First-principles data

Mg₂N₅NbTi₂ in Pnma, no. 62
functional: DFT-r2SCAN
incompressibility: 240 GPa

PoSe₄Tl₂ in I4̄2d, no. 122
functional: r2SCAN+rVV10
incompressibility: 27 GPa

Ca₃Gd₂N₁₀Nb₅ in R3̄m, no. 166
functional: DFT-r2SCAN
incompressibility: 214 GPa

Te₂Y in P4/nmm, no. 129
functional: DFT-r2SCAN
incompressibility: 62 GPa

Pb2O3 in Pmn21
functional: r2SCAN+rVV10
incompressibility: 35 GPa

BC₅La in C222₁, no. 20
functional: DFT-r2SCAN
incompressibility: 172 GPa

B₃PrSi in Pmmm, no. 47, without spin polarization
functional: DFT-PBE
incompressibility: 136 GPa

FeSiW in Cmcm, no. 63, without spin polarization
functional: DFT-r2SCAN
incompressibility: 307 GPa

Cu₅Sc in F4̄3m, no. 216
functional: DFT-r2SCAN
incompressibility: 135 GPa

CoNiTa in Imma, no. 74
functional: DFT-r2SCAN
incompressibility: 227 GPa

Gd₂Tl in P6₃/mmc, no. 194
functional: DFT-r2SCAN
incompressibility: 54 GPa

CuEu₂LiSb₂ in Pmmn, no. 59
functional: DFT-r2SCAN
incompressibility: 44 GPa

CaAgPb in Pnma
functional: DFT-r2SCAN
incompressibility: 49 GPa

AlAuLu in Pnma, no. 62
functional: DFT-r2SCAN
incompressibility: 111 GPa

rock-salt CaTe in Fm3̄m, no. 225
functional: r2SCAN+rVV10
incompressibility: 42 GPa
expt.: bulk modulus 42 GPa (NaCl type, mean cation polyhedral modulus, equals crystal's by symmetry)

LiN₆Na in P1̄, no. 2
functional: DFT-r2SCAN
incompressibility: 32 GPa